HSE06 (partly with r2SCAN force constants) + T-matrix and Boltzmann transport run on ZnO, Zn-site Co, neutral, 3 unpaired electrons, 1e20 defects/cm³, averaged over directions (remark: the same calculation in r2SCAN missed its lab check; leaves out scattering by the defect's spin or reorientation; the change in the bonds probably reaches beyond the atoms calculated) finished: lattice contribution to the thermal conductivity at 200 K = 93.2 W/m-K, lattice contribution to the thermal conductivity at 400 K = 36.8 W/m-K, lattice contribution to the thermal conductivity at 600 K = 21.8 W/m-K
DD-PBE0 on HSE06 geometries run on wurtzite GaN (P63mc), B on Ga's site next to interstitial Ga, charge 0, spin 1/2, about Cs symmetry, nucleus: Ga with 3 N at 1.94 to 1.95 Å and 1 B at 2.00 Å, 2.99 Å from the atom with the most spin finished: ⁶⁹Ga quadrupolar coupling constant CQ = -14.5 MHz, site spin magnetisation (Voronoi-cell integration) = 0.100 electrons